DFT results

crystal & system & method & remark & result \\
\hline
gaseous NbOF2 & name: difluorooxoniobium & ωB97M-V//ωB97X-D3(BJ) & - & proportion of Nb 4d character in the vertically ionised molecular orbital 63 %; proportion of Nb 5s character in the vertically ionised molecular orbital 22 %; proportion of O 2p character in the vertically ionised molecular orbital 5 %; proportion of F 2p character in the vertically ionised molecular orbital 4 %; portion of the vertically ionised orbital falling outside the shells occupied in the free atoms 6 %; root-mean-square (RMS) radius of the orbital from which the electron is removed in vertical ionization 1.4 Å \\
gaseous Nb(NMe2)2 & name: bis(dimethylamido)niobium & ωB97M-V//ωB97X-D3(BJ) & - & proportion of Nb 4d character in the vertically ionised molecular orbital 78 %; proportion of N 2p character in the vertically ionised molecular orbital 8 %; proportion of Nb 5s character in the vertically ionised molecular orbital 7 %; portion of the vertically ionised orbital falling outside the shells occupied in the free atoms 4 %; root-mean-square (RMS) radius of the orbital from which the electron is removed in vertical ionization 1.6 Å \\
gaseous NbH3 & name: niobium trihydride & ωB97M-V//ωB97X-D3(BJ) & a structure keeps a stray imaginary mode & proportion of Nb 4d character in the vertically ionised molecular orbital 97 %; root-mean-square (RMS) radius of the orbital from which the electron is removed in vertical ionization 1.2 Å \\